Simulation summary

SnF4(001) [I4/mmm]/CsCl(100) [Pm-3m] interface
functional: r2SCAN+rVV10 with HSE06 band edges
VBO (film − the substrate): -3.95 eV
CBO (film − the substrate): -5.00 eV

Au(001) on BaF2(110) (fluorite structure)
functional: r2SCAN+rVV10
interface spacing: 2.99 angstrom

P63mc ZnO(10-10) on Imma Zn2SnO4(101) [spinel (111)]
functional: r2SCAN+rVV10 with HSE06 band edges
VBO (film − the substrate): 0.767 eV
CBO (film − the substrate): 0.473 eV

WSi2/CdSe(000-1) contact
functional: r2SCAN with HSE06 band edges
remark: this method failed a lab check: a barrier's change between two contacts on one III–V crystal; this method failed a lab check: a barrier's change between two nitrides or other such compounds on Si or Ge
Schottky barrier height for electrons: -0.116 eV
Schottky barrier height for holes: 1.53 eV

ThSe(100) [Fm-3m]/CdS(100) [F-43m] junction
functional: r2SCAN+rVV10
smallest cross-interface atomic separation: 3.00 angstrom
dipole-induced potential shift at the interface: -0.963 eV

Cu(111) bonded to ZrO2(001) (baddeleyite type)
functional: r2SCAN+rVV10 with HSE06 band edges
Schottky barrier height for electrons: 1.27 eV
expt.: Cu on ZrO2: Schottky barrier for electrons = 3.25 eV (ALD film on (100) Si, internal photoemission)

SnS(100) [Pnma]/BaSnO3(110) [Pm-3m] interface
functional: r2SCAN+rVV10 with HSE06 band edges
VBO (film − the substrate): 2.22 eV
CBO (film − the substrate): 0.862 eV

Pb2O3(10-1) [P21/c]/La2Si2O7(001) [P21/c] interface
functional: r2SCAN+rVV10 with HSE06 band edges
VBO (film − the substrate): 1.10 eV
CBO (film − the substrate): -3.86 eV